According to DFT (PBEsol), SrSnBi2 (I4/mmm) (+0.8% uniaxial strain along [110]) has an atomic volume of 30.3 Å³ per atom.

According to PBE+U, ZrEuGeO5 (P-1, No. 2) has a net magnetic moment μ of 0.88 μB/atom.

At the PET-MAD-S 1.6 (machine-learned potential) level, ZnCd3S3Se (Pm, No. 6) (uniaxial strain ε = +1.5% along [010]) shows an E_strain of 0.912 meV per atom and a uniaxial normal stress (compression negative) of 0.789 GPa.

According to DFT (PBE), SnMg2SiO6 (R3, No. 146) ((0001) in-plane biaxial strain of +3%, no out-of-plane cell relaxation) has a total (electronic + ionic) dielectric constant of 13.3.

At the r2SCAN meta-GGA level, CuNb (P4/mmm, No. 123) shows a θD^el of 340.1 K.

At the Stillinger-Weber (force field) level, an isolated sheet of MoS2 (molybdenum disulfide) shows an average in-plane Young's modulus of the sheet of 97.65 N/m.

According to PBE+D3(BJ), Mo2S2SeTe (P3m1, No. 156) (uniaxial strain ε = -1% along [11-20]) has a mean strain normal to the load axis of 0.177 %.

According to CHGNet 0.3.0 (machine-learned potential), NbVO4 (Cmmm, No. 65) (+2% isotropic strain within the (010) plane) has an atomic volume of 11.8 Å³ per atom.

At the revPBE level, ordered Ta0.5Nb0.5C (P-6m2, No. 187) (+1.6% isotropic strain within the (0001) plane) shows a theoretical electronic band gap of 0.00 eV.

According to DFT-LDA, Mg2Co3Ni3C2 (P-4m2) has a density of electronic states g(E) within roughly 0.2 eV on either side of the Fermi level of 0.622 states/eV per atom.

According to revTPSS, HfGeO4 (hafnium germanate) (P-421m, No. 113) (+2.4% isotropic strain within the (001) plane) has an electron band mass of 0.36 mₑ.

According to HSEsol, an isolated sheet of CrPCl (+1% in-plane uniaxial strain perpendicular to the shortest lattice vector) (remark: doubtful) has an ionization potential (IP) of 6.98 eV.